Computed values

Cs2SrZn2Se4 (C2/m, No. 12), (010) face, 4.2 Å thick by DFT (PBEsol) -> IP 4.32 eV
GaAl4N2P3 (I-4m2, No. 119), (100) face, 7.2 Å thick by DFT (PBEsol) -> IP 4.69 eV